Simulation summary

Task: estimate the PBEsol result for monoclinic HfTiGeSi₃(100) (space group No. 5) (film thickness 8.6 Å).
Answer: surface formation energy 1.8 J/m^2

Q: What does PBE give for monoclinic Al₅PAs₄ (space group No. 8)?
A: The cell parameter a is 6.961 Å, the b lattice parameter is 20.11 Å and the lattice parameter c is 4.019 Å.

Q: What does MACE-MPA-0 (machine-learned potential) give for Fe3Sn (space group Fm-3m)?
A: The G_Hill is 50.45 GPa, the E_VRH is 137.0 GPa, the stiffness matrix element C11 is 191.0 GPa, the stiffness matrix element C12 is 146.0 GPa, the stiffness matrix element C44 is 85.91 GPa and the Poisson's ratio (Voigt–Reuss–Hill average) is 0.358.

Q: What does PBE+D3(BJ) give for a neutral missing magnesium atom in β-magnesium chloride (27-atom host supercell, Mg-rich regime)?
A: The formation energy is 7.9 eV.

Q: What does PBEsol give for cubic tungsten trioxide?
A: The speed of sound (longitudinal, polycrystalline) is 7.764 km s⁻¹, the S-wave velocity of the polycrystalline material is 4.334 km s⁻¹ and the Debye temperature (elastic) is 600.1 K.
As measured, WO3 (phase not stated) has a Debye temperature of 380 K (1 to 55 K, calorimetric, heat capacity).

Task: estimate the PBE+D3 result for trigonal MgZnO₂ (space group No. 156) (remark: doubtful: it includes the strain energy of another functional's geometry).
Answer: formation energy -2.1 eV/atom

Q: What does optB88-vdW give for ScAl2InN4 (space group Cmmm)?
A: The average volume per atom is 11 A^3/atom.

Task: estimate the PBE result for tetragonal Li₂AgSn₂(001) (space group No. 141) (film thickness 14.9 Å) (remark: doubtful: it includes the strain energy of another functional's geometry).
Answer: surface formation energy 1.0 J/m^2